amorphous HfO2 with 6.7 OH per nm², reaction O-H* + InMe3 → O-InMe2* + CH4 (InMe3 = trimethylindium) at a full inhibitor layer of butanethiol (bound by BuSH + OH* → C4H9S* + H2O; 3.3 per nm²), less one molecule per cell,, 1.19 nm² cell, gas at 10 Pa by transition-state theory on HSE06-D3(BJ)//r2SCAN+rVV10 (remark: not checked against measurements; one patch of a glass that a learned potential made; with estimated vibrations) → log10(r_net / s⁻¹) per site at 150 °C, competing reactions neglected 1.9, log10(r_net / s⁻¹) per site at 250 °C, competing reactions neglected 1.3, log10(r_net / s⁻¹) per site at 350 °C, competing reactions neglected 0.8
clean tungsten (110) surface, reaction C8H10N* + H2 → PhNMe2 + H* at a full inhibitor layer of N,N-dimethylaniline (bound by PhNMe2 → C8H10N* + ½ H2; 2.0 per nm²), supercell area 1.48 nm², p_gas = 10 Pa by transition-state theory on optB88-vdW//r2SCAN+rVV10 (remark: r2SCAN+rVV10 missed its lab check on layers' densities and losses; other bonds change too; the loss may only thin the layer) → log10(r_net / s⁻¹) per site at 150 °C, competing reactions neglected -15.1, log10(r_net / s⁻¹) per site at 250 °C, competing reactions neglected -8.2, log10(r_net / s⁻¹) per site at 350 °C, competing reactions neglected -4.0, log10(r_net / s⁻¹) per site at 450 °C, competing reactions neglected -2.2
bare TiN(100) surface, reaction Mo(CO)6 → Mo(CO)5* + CO* at a full inhibitor layer of pivalic acid (bound by tBuCOOH → C5H9O2* + ½ H2; 3.9 per nm²), less one molecule per cell,, supercell area 1.78 nm², p_gas = 10 Pa by transition-state theory on r2SCAN+rVV10 (remark: not checked against measurements; its electronic state is in doubt; with estimated vibrations) → log10(r_net / s⁻¹) per site at 150 °C, competing reactions neglected -28.3, log10(r_net / s⁻¹) per site at 250 °C, competing reactions neglected -23.3, log10(r_net / s⁻¹) per site at 350 °C, competing reactions neglected -19.8
a-SiO2 slab with 4.1 surface OH per nm², reaction O-[C3H9Si]* + Mo(MeCp)(CO)2(NO) → O-Mo(CO)2(NO)* + [C3H9Si]MeCp (Mo(MeCp)(CO)2(NO) = dicarbonyl(methylcyclopentadienyl)(nitrosyl)molybdenum) at a full inhibitor layer of (dimethylamino)trimethylsilane (bound by SiMe3(NMe2) + H* → SiC3H9* + C2H7N; 2.8 per nm²), less one molecule per cell,, supercell area 1.45 nm², p_gas = 10 Pa by transition-state theory on HSE06-D3(BJ)//r2SCAN+rVV10 (remark: not checked against measurements; a higher saddle may lie on the way; an unconfirmed saddle; one patch of a glass that a learned potential made; the slab has a lower form; with estimated vibrations) → log10(r_net / s⁻¹) per site at 150 °C, competing reactions neglected -38.7, log10(r_net / s⁻¹) per site at 250 °C, competing reactions neglected -31.6, log10(r_net / s⁻¹) per site at 350 °C, competing reactions neglected -26.7
clean copper (111) surface, reaction [C4H10O3Si]H* + RuO4 → [C4H10O3Si]ORuO2(OH)* at a full inhibitor layer of butyltrihydroxysilane (bound by Si(nBu)(OH)3 → SiC4H11O3* + ½ H2; 5.4 per nm²), supercell area 1.48 nm², p_gas = 10 Pa by transition-state theory on rev-vdW-DF2//r2SCAN+rVV10 (remark: not checked against measurements; the reference layer relaxed to a lower form; with estimated vibrations) → log10(r_net / s⁻¹) per site at 150 °C, competing reactions neglected -10.4, log10(r_net / s⁻¹) per site at 250 °C, competing reactions neglected -8.4, log10(r_net / s⁻¹) per site at 350 °C, competing reactions neglected -7.8